Calculated properties

hydroxylated (001) surface of monoclinic HfO2 with 7.6 bridging OH groups per nm², F atom (in C5HF6O2; bonded to C; one of 6 alike) of reacted hexafluoroacetylacetone (enol) (split into C5HF6O2 (on Hf) and H (on O)), 0.95 nm⁻² coverage / r2SCAN ΔSCF on r2SCAN+rVV10 geometries (remark: its lab check passed, but had no case like this; other products may be lower) / E_B(F 1s) (adsorbate-free surface E_vac = 0, calibrated to one experimental line) 693.22 eV